Computed values

crystal & functional & result \\
\hline
Mg0.625Zn0.375S/Zn0.75Mg0.25S0.1875Se0.8125 heterostructure, pseudomorphic on GaAs(110) & HSE06 + SOC & electron barrier from the first layer into the second -0.229 eV; hole barrier from the first layer into the second -0.847 eV; computed first layer's gap 3.75 eV; computed second layer's gap 2.68 eV \\
rhombohedral GaBO3(10-14) with a fluorite-type PrH2(110) overlayer & r²SCAN+rVV10 & shortest distance across 1.79 Å; interface dipole -2.64 eV \\